First-principles data

1. Li3ClF6 (Cm): HSE06 atomic volume 12 A^3/atom
2. K2CaBeF6 (Fm-3m): r2SCAN formation energy -3.4 eV/atom
3. PbLa2Se4 (I-42d): r2SCAN electronic contribution to the dielectric constant from r2SCAN 9.70
4. CoTaO₄ (P2/c): r2SCAN net magnetization 0.0 μB per atom
5. CsNa2Sb (Fm-3m): PBE theoretical band gap 0.7 eV
6. Cs₂AgSnCl₅ (Ima2): r2SCAN average electron effective mass 0.91 m_0
7. Ti3SnC (Pm-3m): r2SCAN hyperbolic bandwidth 0.00 eV, chroma in the L*a*b* color space 4, perceptual lightness L* 74, redness (a*) 3, CIELAB b* 3, lowest principal plasma energy 1.14 eV
8. ReTcP (Pnma): r2SCAN solar absorptance of a flat surface 45 %, plasmonic figure of merit −ε′/ε″ at 633 nm 0.00, R at 633 nm 57 %, daylight transmittance at a film thickness of 10 nm 16 %, absolute reflectance anisotropy between polarizations at 633 nm 1 points
9. PtGaAl (F-43m): r2SCAN ρ_calc 9.37 g/cm^3, energy relative to competing phases 8 meV per atom, cohesive energy 4.84 eV/atom, electronic density of states at the Fermi level N(EF) 0.36 per eV per atom
10. YPdSi₃ (I4mm): r2SCAN atomic volume 17 A^3/atom
11. ThIrP (P3m1): r2SCAN ρ_calc 12.64 g/cm^3, cohesive energy 6.86 eV/atom, electronic density of states at the Fermi level N(EF) 0.423 per eV per atom
12. Li2TcN3 (Cmc21): r2SCAN atomic volume 12 A^3/atom